Computed values

crystal & method & closest Mo separation at the energetically most favourable adsorption site [Å] & adsorption height at the most stable site, measured from the clean surface's topmost atom [Å] & Bader charge at the preferred adsorption site [e] & adatom local spin magnetic moment, magnitude, by Hirshfeld analysis at the energetically most favorable site [μ_B] \\
\hline
V adatom on Mo(100) & PBEsol & 2.46 & 1.32 & 0.22 & 0.00 \\